Computed values

## AlLaNi<sub>4</sub> in Cmmm, #65
r2SCAN results
principal component of the electric field gradient at the lanthanum site: 6.88 ×10²¹ V/m²
asymmetry parameter of the electric field gradient at La: 0.88
modulus of the lanthanum nuclear quadrupole coupling e²Qq/h: 34.3 MHz
highest zero-field quadrupole resonance frequency of the La nuclei: 6.73 MHz
principal component of the electric field gradient at the aluminum site: 2.31 ×10²¹ V/m²
asymmetry parameter of the electric field gradient at Al: 0.86